First-principles data

## intermetallic CaIrPd (Imma)
LAK results
remark: doubtful: it includes the strain energy of another functional's geometry
formation energy: -0.54 eV/atom

## TiRh (Cmmm)
PBEsol results
formation energy: -0.76 eV/atom
measured: TiRh (phase not stated): formation enthalpy -143 kJ/mol (calorimetry at 1400 K, high-temperature mixing calorimetry)

## In2AlAs3 (P-3m1)
LDA results
formation energy: -0.14 eV/atom

## intermetallic Sr2AgAu3Al6 (P-6m2)
PBEsol results
formation energy: -0.50 eV/atom

## Ti3MoC2N2 (Cmmm)
r2SCAN+SOC results
formation energy: -1.23 eV/atom

## intermetallic TaRh5 (Cmmm)
r2SCAN+rVV10 results
formation energy: -0.42 eV/atom

## BiSeCl (bismuth selenochloride) (R3m)
PBEsol+D3(BJ) results
formation energy: -0.69 eV/atom

## VMnCd (I4mm)
r²SCAN results
formation energy: 0.26 eV/atom

## Mg4SiGeO8 (F-43m)
LDA results
remark: doubtful: it includes the strain energy of another functional's geometry
formation energy: -2.96 eV/atom

## mercury zinc sulfide Hg5Zn2S7 (I-4m2)
rev-vdW-DF2 results
formation energy: -0.40 eV/atom

## Ba4SbCl5 (Immm)
HSE06 results
remark: doubtful: it includes the strain energy of another functional's geometry
formation energy: -2.37 eV/atom

## TaVCSe2 (P3m1)
r2SCAN+D3(BJ) results
formation energy: -0.83 eV/atom

## tantalum ruthenium aluminum nitride Ta2RuAlN2 (P4/nmm)
PET-MAD-S 1.6 (machine-learned potential) results
formation energy: -0.74 eV/atom

## Sn2CdS2Se (P3m1)
PBEsol results
formation energy: -0.47 eV/atom

## copper gold bismuth selenide Cu2AuBiSe4 (I-42m)
HSE06 results
formation energy: -0.14 eV/atom

## barium palladium oxide BaPdO3 (P6_322)
LDA results
formation energy: -1.73 eV/atom